{"formula": "Ca₄NH₅", "sg": "Immm", "xc": "r2SCAN", "energy of formation [eV/atom]": -0.7}